DFT results

Crystal	Case	Theory	Remark	Result
cubic indium oxide	molybdenum–silicon complex (Mo_In–Si_In), charge +2, spin 1, on the In site with 6 O at a mean 2.19 Å and the In site with 6 O at a mean 2.19 Å, about C1 symmetry, nucleus: In with 6 O at 2.12 to 2.33 Å, 3.4 Å from the atom with the most spin	hybrid DFT (HSE06)	-	quadrupolar coupling constant CQ of ¹¹⁵In -114 MHz; asymmetry parameter η 0.51; local spin population from Voronoi analysis 0.004 electrons; Ns↑ − Ns↓ in the atom's PAW sphere 0.004 electrons; l = 1 component of the spin population in the atom's PAW sphere 0.001 electrons
H at an O vacancy site in amorphous In Nb oxide with In and Nb in the atomic ratio 5:1	Fermi level at the conduction band minimum, against ½O2 and ½H2	hybrid DFT (HSE06)	a learned potential made the glass; not checked against measurements; single trapped electrons weren't searched, and may be lower in hybrids; some of its traps are shallow in r2SCAN, and may ionise in a larger cell	root-mean-square deviation of the formation energy from its site average, charge -1 0.40 eV
the gas-phase dissociative ionization e⁻ + BCl2(NMe2) → BCl2 + NMe2⁺ (rearranged) + 2 e⁻	-	PBE0-D3(BJ)//ωB97X-D3(BJ)	not checked against measurements	reaction threshold energy from thermochemistry at 0 K 11.07 eV
isolated Ti(ads) at step B (triangular microfacet) of Au(111)	-	transition-state theory on RPBE with r2SCAN+rVV10's prefactor	the same calculation in r2SCAN+rVV10 missed its lab check on barriers; the adatom is metastable, as it's lower once it enters or rearranges the surface	terrace hopping rate per path at 25 °C 2.7e+10 s⁻¹; terrace hopping rate per path at 100 °C 7e+10 s⁻¹